With r²SCAN, we obtain for Pca2₁ Hf₀.₅Zr₀.₅O₂ with 12.5% Ce on the cation sites ((001) film at +2% biaxial strain, one quasi-random Hf14Zr14Ce4O64 cell) (remark: not checked against measurements) a calculated E_g (counting any defect levels) of 2.18 eV. Calculations on the gas-phase dissociative electron attachment e⁻ + GaMe2(NCO) → GaMe(NCO)⁻ + CH3 with B2GP-PLYP-D3(BJ)//ωB97X-D3(BJ) (remark: not checked against measurements) yield a thermochemical threshold at 0 K of 1.26 eV. Calculations on dissociative electron ionisation of an isolated SbCl₅ molecule into SbCl₄⁺, atomic chlorine and 2 outgoing electrons with B2GP-PLYP-D3(BJ)//ωB97X-D3(BJ) (remark: not checked against measurements) yield a thermochemical threshold at 0 K of 10.54 eV. Calculations on the gas-phase dissociation GaCl2(OMe)⁺ → GaCl2⁺ + OCH3 with ωB97M-V//ωB97X-D3(BJ) (remark: not checked against measurements) yield an E_diss at 0 K of 1.69 eV.